amorphous oxide of Ga and Zn in the atomic ratio 5:1, O atom (bonded to 3 Ga; 3.46 Å from the defect) at an O vacancy holding one H (charge +1; as H on metal; the missing O was bonded to 3 Ga; nearest metals Ga at 1.7 Å, Ga at 1.8 Å, Ga at 2.6 Å, Ga at 3.3 Å and Ga at 3.4 Å) by DFT (r2SCAN) (remark: not checked against measurements; a learned potential made the glass; includes a lasting rearrangement of the glass; without the cell's charged background, about 0.2 eV higher per unit of positive charge; with the core hole its sign may differ) → initial-state O 1s core-level binding energy shift relative to the O average in the defect-free film -0.04 eV, initial-state chemical shift of the O 1s XPS binding energy from the same atom's defect-free value -0.06 eV
bare rutile SnO2(110), band of the antisymmetric Sn-O stretch of O bonded to Mo and three Sn (mixed with the Sn-O stretch of O bonded to Mo and Sn; the lower in wavenumber of 2 such; one mode per cell) at the reacting site after the step MoO2Cl2 → MoO2Cl* + Cl*, cell covering 1.3 square nanometres by DFT (PBEsol) (remark: not checked against measurements; the product may have lower forms; rough, from few k-points) → in-plane infrared intensity Ix + Iy per cell 120 km/mol
a layer of atomic N on the Al/Rh-terminated RhAl(110) surface, 5.3 N atoms/nm² by rev-vdW-DF2 (remark: this method missed its lab check on pure metals; metastable, as a structure with two adatoms bonded lies lower) → average N adsorption energy referenced to gaseous NH3 less 3/2 H2, negative if exothermic 1.11 eV
CH4 adsorbed on bare Nb(110), coverage 0.81 per nm², intact by rev-vdW-DF2 (remark: the same calculation in r2SCAN+rVV10 missed its lab check) → adsorption energy (negative if bound) -0.11 eV
bilayer of H-WSTe (S-W-Te from the bottom) in AbA BcB stacking, bottom-up stacking notation, uppercase anions by r2SCAN+rVV10 (remark: not checked against measurements; rough, as the gap is nearly or fully closed) → valence band edge Ev at the zone centre relative to the vacuum above the top surface -3.200 eV, wavefunction weight on layer 1 from the bottom at the valence band edge Ev 97 %, wavefunction weight on layer 2 from the bottom at the valence band edge Ev 3 %, conduction band edge at K with respect to the vacuum level above the slab -3.120 eV, CBM weight on layer 1 from the bottom 0.00 %, CBM weight on layer 2 from the bottom 100 %
amorphous SiO2 with 4.1 OH per nm², gain peak (mostly the umbrella of CH3 bonded to Si) in the infrared difference spectrum (after less before, reacting groups only, field normal to the surface, 20 cm-1 line width) of the step O-H* + SiMe3(NEt2) → O-SiMe2(NEt2)* + CH4, 1.5 nm² cell by r2SCAN+rVV10 (remark: not checked against measurements; one small patch, and a learned potential made the glass; the product may have lower forms) → infrared intensity per cell of a single line as high as the gain peak 24 km/mol
wurtzite AlN with Zn on 16.7% of the cation sites and Zr on 16.7% of the cation sites, (0001) film at -2% biaxial strain, one quasi-random Al32Zn8Zr8N48 cell, uniform polarization reversal through the layered hexagonal structure by DFT (PBEsol) (remark: the same calculation in r2SCAN+rVV10 missed its lab check; real films switch at far lower fields) → intrinsic coercive field from max. dE/dP along the path, forward switching 33.7 MV/cm, intrinsic switching field from the maximum slope of the energy path, backward 33.6 MV/cm
uncovered Ru(0001) surface, reaction CCTBA → CO* + C11H10Co2O5* (dissociative adsorption), cell cross-section 1.01 nm² parallel to the surface by r2SCAN+rVV10 (remark: not checked against measurements) → reactant adsorption energy (negative if bound) -0.92 eV, energy of reaction, from isolated reactants to product -3.91 eV, E(product, best site found) − E(separated reactants) -6.70 eV
OsAl (Pm-3m), unsupported (111) film with a thickness of 1.12 nm, made, conduction along [10-1] at 300 K, 13 layers of atoms, each face ending in aluminum by RPBE on rescaled r2SCAN geometries (remark: not checked against measurements) → ballistic-limit G/W (chemical potential shift Δμ = -0.2 eV) 11.9 G₀/nm, ballistic-limit G/W (chemical potential shift Δμ = -0.1 eV) 12.1 G₀/nm, ballistic-limit G/W (chemical potential shift Δμ = +0.1 eV) 10.2 G₀/nm, ballistic-limit G/W (chemical potential shift Δμ = +0.2 eV) 10.0 G₀/nm
Ta4N3 (I4/mmm), Ga incorporated on the N sublattice (GaN), B1-derived structure with ordered vacancies, energetically preferred inequivalent site by PBEsol on r2SCAN geometries (remark: not checked against measurements) → solution energy of Ga relative to bulk Ga and N2 6.70 eV
wurtzite ZnO alloyed with Na and B at 16.7% and 16.7% of the cation sites, respectively, unstressed, disorder represented by a single Zn32Na8B8O48 quasirandom cell by r2SCAN+rVV10 → volume per cation site 22.61 Å³, axial ratio 1.600, mean wurtzite u value 0.3753
ZrC (zirconium(IV) carbide) (Fm-3m), solute K atoms, chemical potentials bounded by the elemental phases or spontaneous vacancy formation, competing compounds not considered by optB86b-vdW on r2SCAN geometries (remark: the same calculation in r2SCAN missed its lab check; this route is in doubt) → activation energy for Zr-vacancy-mediated diffusion at equilibrium under Zr-rich conditions, referenced to the most stable site 8.04 eV, equilibrium Ea for Zr-vacancy-assisted diffusion from the ground-state site, C-rich 6.85 eV
Mg3CdTe4 (P-43m), Sn incorporated on the Te sublattice (SnTe), atomically ordered alloy, each species in equilibrium with its pure elemental phase by rev-vdW-DF2 with HSE06 band edges (remark: not checked against measurements) → formation energy (EF = Eg/2) 3.34 eV, thermodynamically stable charge state at EF = E_VBM + Eg/2 0.00 e
monoclinic hafnium dioxide, Nb-H pair (Nb_Hf–H_i), charge +1, spin 1/2, about C1 symmetry, nucleus: Hf with 7 O at 2.04 to 2.24 Å, 3.52 Å from the atom with the most spin by PBEsol on HSE06 geometries → atomic spin population (Voronoi partitioning) 0.005 electrons
sulfur on the oxygen site near the a-HfO2/1L-MoS2 interface, z = 0.9 Å into a-HfO2 (z = 0 at interface 2), bonding neighbors: 3 Hf by HSE06+D3(BJ) (remark: one site in one model; a metastable level; includes a wider rearrangement of the stack; this method missed its lab check) → energy separation from the monolayer MoS2 VBM up to the (+1/0) transition level 0.94 eV, (+1/0) defect level below EC of 1L MoS2 1.18 eV, defect level (+1/0) above EV of a-HfO2 1.85 eV, (+1/0) charge transition level below the CBM of amorphous HfO2 3.70 eV
Ni replacing Cu at the Σ5 [001](210) symmetrical tilt boundary of fcc Cu, boundary area 0.14 nm² per nickel atom, laterally clamped tension normal to the boundary at 0 K, bicrystal with 30 sites, least width 3.6 Å, boundary spacing 12 Å, clean bicrystal length as gauge length, tension counted positive by DFT (r2SCAN) (remark: the boundary hardly binds this guest, so it's unlikely to reach this coverage) → normal stress at 0% elongation 1.3 GPa, normal stress at 3% elongation 6.6 GPa, normal stress at 6% elongation 10.8 GPa, normal stress at 9% elongation 14.0 GPa, normal stress at 12% elongation 16.4 GPa, normal stress at 15% elongation 18.3 GPa
β-Si3N4(0001) with 6.0 OH and 6.0 NH per nm², reaction O-H* + WF6 → O-WF5* + HF (first ligand exchange), 1.50 nm² cell by rev-vdW-DF2//r2SCAN+rVV10 (remark: r2SCAN+rVV10 missed its lab check on barriers; a lower path may exist; other bonds change too) → energy barrier relative to the adsorbed reactants 1.07 eV, overall barrier Eb (biggest climb from any state to a downstream state, up to and including desorption) 1.07 eV
cyclo[CH2CH2CH2CH2CH](ads) → cyclo[CH2CH2CH2CHCH](ads) + H(ads) on Al-terminated ZrAl3(110) (D0_23 structure) by rev-vdW-DF2 → length of the breaking C-H bond in the transition state 1.62 angstrom, TS imaginary mode frequency with a frozen slab (absolute value) 807 1/cm, q_Bader(ads) at the TS -0.83 e, ΔZPE‡ (forward) -0.17 eV
amorphous indium gallium zinc oxide with an atomic ratio of In:Ga:Zn = 1:3:2, O atom (bonded to 2 In and 2 Ga; to 1 In and 2 Ga without the defect; 3.43 Å from the defect) at an O vacancy (charge +2; the missing O was bonded to 3 Ga and 1 Zn; nearest metals Ga at 2.1 Å, Ga at 2.3 Å, Ga at 2.3 Å, Zn at 2.4 Å and Ga at 3.0 Å) by LAK on r2SCAN geometries (remark: such values missed their lab check; a learned potential made the glass) → C_Q (e²qQ/h) of ¹⁷O 3.67 MHz
reconstructed clean C54-TiSi2(001) after adsorption of 11.5 F per nm², reaction HF(g) → F(surface) + 1/2 H2(g), simulation cell with a 1.57 nm² cross-section parallel to the surface by RPBE//r2SCAN+rVV10 (remark: not checked against measurements; a rebuilt layer, which a real surface needn't reach) → average reaction energy from zero to this coverage -1.14 eV
amorphous indium gallium zinc oxide with an atomic ratio of In:Ga:Zn = 10:1:1, O atom (bonded to 2 In and 1 Zn; 3.41 Å from the defect) at interstitial H (charge +1; as a hydroxyl; nearest metals In at 2.6 Å, Ga at 2.7 Å, In at 2.7 Å, In at 3.3 Å and In at 3.4 Å) by DFT (r2SCAN) (remark: such values missed their lab check; a learned potential made the glass; includes a lasting rearrangement of the glass) → C_Q (e²qQ/h) of ¹⁷O 4.93 MHz, quadrupolar asymmetry parameter ηQ 0.45
isolated W atom dissolved in bond-switching-generated amorphous SiO2 of standard density, charge state 0, averaged over the lowest-energy site in each cell by DFT (r2SCAN) (remark: not checked against measurements; the glass is a bond-switching model) → incorporation energy with respect to bulk W 5.74 eV, solution energy relative to a free W atom -2.18 eV
zircon-type hafnium(IV) silicate, Si-vacancy pair (SiHf–VO), charge +2, atom: Hf with 7 O at 2.01 to 2.43 Å, 2.2 Å from the defect by PBEsol ΔSCF on r2SCAN geometries (remark: such values missed their lab check, which had only other elements; the frozen core may make Hf's shifts 10 to 20% too large) → ΔEB(Hf 4f) relative to the perfect crystal 0.90 eV
C_i near the a-Al2O3/a-InGaZnO4 interface, 0.8 Å into the amorphous InGaZnO4 from interface 1, bonded to 1 Ga + 1 O at charge +2 by hybrid DFT (HSE06) (remark: one site in one model) → integrated spin density in charge state +2 0.00 μB, shortest bond distance from the C atom, to a neighbouring O, charge state +2 1.116 angstrom, IAO charge of the C atom, charge state +2 0.37 e